Simulation summary

With r2SCAN+D3(BJ), we obtain for neutral V_Te in a sheet of AlGeTe3 (40-atom cell, from the pure elements) (remark: doubtful: it includes the strain energy of another functional's geometry) a formation energy of 1.1 eV.